Calculated properties

Within TM, In4Al4PNAs6 in I-42m (remark: doubtful: it includes the strain energy of another functional's geometry) is found to have an enthalpy of mixing ΔH_mix from the P-4m2 end members In2Al2PAs3 and In2Al2NAs3 of -7.162 meV atom⁻¹.